First-principles data

compound  symmetry  case  theory  remark  result
BaSiO3  R-3m  -4.5% uniaxial strain along [1-100]  r²SCAN+D4  without LO-TO splitting  maximum zone-center phonon frequency (no LO-TO splitting) 829 cm-1
O8 S1 Se1 Te2  Cm, no. 8  biaxial ε∥ = +2%, (010) plane  DFT (r2SCAN)  -  lowest zone-center optical phonon frequency (negative if imaginary) -79.15 cm-1; mean electronic dielectric constant ε∞ 4.105; static refractive index n(0) averaged over directions 2.026
inverse perovskite Ti3InN  -  biaxial ε∥ = +2%, (001) plane  rVV10  -  mean atomic volume 15.1 Å³ per atom
Cu1 Nb1 Ni6  Cmmm, no. 65  biaxial ε∥ = -1%, (001) plane  DFT (PBEsol)  -  lowest zone-center optical phonon frequency (negative if imaginary) 101.1 cm-1
La1 Se8 Y3  Cm, no. 8  -  hybrid DFT (HSE06)  -  average electron effective mass 0.40 m_0
Y2Rh3Al  R-3m  -  DFT (PBEsol)  -  ρ(300 K) 19.4 μΩ cm
La1 Lu1 O6 Y2  Pm, no. 6  -  r²SCAN+rVV10+SOC  -  calculated band gap 4.35 eV
Pb4 S4 Se1 Zn1  R3m, no. 160  -  r²SCAN+rVV10  -  direction-averaged hole mass mh (harmonic mean) 0.720 m_0